First-principles data

Zn2SnO4 (P4122), Na on Sn's site | r²SCAN (remark: this charge state isn't settled) | shortest Na–O bond length, q = +2: 2.15 Å | off-centre displacement of the Na atom at charge +2: 0.27 Å | shortest Na–O bond length, q = 0: 2.17 Å | off-centre displacement of the Na atom at charge 0: 0.29 Å | shortest Na–O bond length, q = -1: 2.17 Å | off-centre displacement of the Na atom at charge -1: 0.29 Å
orthorhombic PbZrO3, Na-for-Pb substitution (NaPb), on the 4h site with 8 O neighbours at a mean 2.73 Å | r²SCAN (remark: this charge state isn't settled) | shortest Na–O bond length, q = +1: 2.50 Å | off-centre displacement of the Na atom at charge +1: 0.20 Å
zircon-type HfSiO4, Na-for-Si substitution (NaSi) | r²SCAN | shortest Na–O bond length, q = +3: 2.16 Å | off-centre displacement of the Na atom at charge +3: 1.69 Å | shortest Na–O bond length, q = +2: 2.05 Å | off-centre displacement of the Na atom at charge +2: 1.76 Å | shortest Na–O bond length, q = 0: 1.98 Å | off-centre displacement of the Na atom at charge 0: 1.46 Å